Computed values

Task: estimate the DFT-LDA result for MnAl2 [No. 123].
Answer: V/N 15.0 A^3/atom

Q: What does GGA-PBEsol give for ThCr2Si2-type LaCo2P2 (at 2 GPa)?
A: The V/N is 15.2 A^3/atom.

Q: What does GGA-PBEsol give for V2AlC MAX phase [No. 194] (-1% biaxial strain in the (11-20) plane)?
A: The V/N is 11.5 A^3/atom.

Q: What does GGA-PBEsol give for TaW3 [No. 71]?
A: The V/N is 16.1 A^3/atom.